PET-OMAD-S (machine-learned potential) run on GaGeSb (R-3m, No. 166) finished: second-order elastic constant C44 = 21.41 GPa, polycrystalline Poisson's ratio ν (Hill average) = 0.292, empirical-model Hv = 3.626 GPa, isotropic aggregate V_P = 3.873 km s⁻¹, transverse acoustic velocity v_T in polycrystalline form = 2.099 km s⁻¹, θ_D from elastic constants = 232.9 K
DFT (PBEsol) run on AgGaSnSe4 (I-4) finished: mean atomic volume = 26 Å³/atom
DFT (PBEsol) run on Al3Sc3P2O6 (C2/m, No. 12) finished: mean atomic volume = 13 Å³/atom
DFT (PBEsol) run on TiScP2 (P4/mmm, No. 123) finished: lowest zone-center optical phonon frequency (negative if imaginary) = 151.6 1/cm, ρ_ab (phonon-limited, 300 K) = 35.19 uOhm cm, 300 K lattice-scattering resistivity along c = 20.90 uOhm cm, electron-phonon coupling parameter = 0.476, electron MFP at 300 K = 4.963 nm
DFT (PBEsol) run on cubic Laves phase Ni2Hf finished: electronic DOS in a window of about ±0.2 eV centered on the Fermi energy = 0.646 states/eV per atom, free-carrier plasma energy averaged over all directions = 3.192 eV
DFT (PBEsol) run on La3O4I (P4/mmm, No. 123) finished: lowest zone-center optical phonon frequency (negative if imaginary) = 41.66 1/cm, ⟨ε_∞⟩ = 4.848, directionally averaged long-wavelength refractive index = 2.202, optical anisotropy Δn (n_e − n_o) = -0.162
SCAN+rVV10 run on Sc2AsO2 (I4/mmm, No. 139) finished: E_form = -2.9 eV atom⁻¹
DFT (LDA) run on CuLi3Cl4 (R3m, No. 160) finished: E_form = -1.8 eV atom⁻¹